At the DFT (PBEsol) level, CsHMoO9Sb2 (P2_1/c, no. 14) shows a wavenumber of the lowest-lying optical phonon at the Brillouin zone centre (negative if imaginary) of 26.03 cm⁻¹, a mean high-frequency relative permittivity of 3.573 and a static refractive index n(0) averaged over directions of 1.890.
At the MACE-MPA-0 (machine-learned potential) level, PbSe2Zn (Pmc2_1, no. 26) shows a wavenumber of the lowest-lying optical phonon at the Brillouin zone centre (negative if imaginary) of 22.95 cm⁻¹.